We ran DFT (PBEsol) on the TlCdAsBr<sub>6</sub>(11-20) surface (P312) (13.9 Å thick film) and found that its computed bandgap is 2.9 eV.
When the (100) surface of MgCd2Hg2Te5 (Imm2) (9.2 Å film) is calculated with vdW-DF-C09, the conduction band minimum below the vacuum level is 4.0 eV.
We ran DFT (PBEsol) on ordered Ba<sub>2</sub>SiTe<sub>3.5</sub>S<sub>0.5</sub> (Pm) and found that its volume is 36 Å3/atom.
We ran DFT (PBEsol) on the FePd<sub>2</sub>Cu(1 0 0) surface (I4/mmm) (3.9 Å thick film) and found that its work function φ is 4.9 eV.
We ran r2SCAN+rVV10 on the (10-10) surface of Rh2Co (P-3m1) (6.8 Å film) and found that its density of electronic states g(E) within roughly 0.2 eV on either side of the Fermi level is 1.159 states/eV per atom, its DOS spin polarization near E<sub>F</sub> is -12.52 % and its largest local magnetic moment (spin contribution) is 2.223 Bohr magnetons.
When La<sub>4</sub>Lu<sub>2</sub>IrTe<sub>2</sub> (Amm2) is calculated with MACE-MPA-0 (machine-learned potential), the highest Γ-point phonon frequency of the simulation cell is 134.5 1/cm.
When the neutral point defect V<sub>W</sub> (site 2 of 3) in W<sub>3</sub>Si<sub>5</sub>C<sub>8</sub> (Cm) (32-atom supercell, elemental reference states) is calculated with vdW-DF (remark: doubtful: it includes the strain energy of another functional's geometry), the E<sub>form</sub> is 1.3 eV.
We ran r2SCAN meta-GGA on the PtPdTeSe<sub>3</sub>(0 1 0) surface (Pc) (12.0 Å thick film) and found that its density of electronic states g(E) within roughly 0.2 eV on either side of the Fermi level is 0.288 states/eV per atom.
We ran DFT (PBEsol) on Hf<sub>3</sub>RuCu<sub>2</sub> (P4/mmm) and found that its elastic stiffness constant C<sub>33</sub> is 202.6 GPa, its elastic stiffness constant C<sub>44</sub> is 63.79 GPa, its Voigt-Reuss-Hill Poisson ratio ν<sub>VRH</sub> is 0.347, its longitudinal sound speed in the polycrystalline material is 4.274 km/s, its polycrystalline transverse sound velocity is 2.071 km/s and its Θ<sub>D</sub> (elastic) is 272.8 K.
When a (101)-cut slab of BaRu<sub>2</sub>As<sub>2</sub> (≈8-Å-thick layer with the outermost As substituted by Sb, indices in the ordered crystal's lattice basis) is calculated with DFT-LDA, the work function φ is 4.6 eV.
When the point defect Pb<sub>Bi</sub> in NaBiZr<sub>2</sub>O<sub>6</sub> (R3) (1/4 substitution) is calculated with HSE06 hybrid DFT, the lattice parameter a is 5.706 Å, the unit-cell parameter c is 14.42 Å, the average distance from the impurity site to the 6 nearest atoms is 2.375 Å and the change in cell volume per atom is -0.619 %.
We ran BEEF-vdW on the point defect Bi<sub>Sb</sub> (4-fold site) in BaPdZnSb<sub>2</sub> (Cmme) (1/12 substitution) and found that its density of electronic states g(E) within roughly 0.4 eV on either side of the Fermi level is 0.304 states/eV per atom.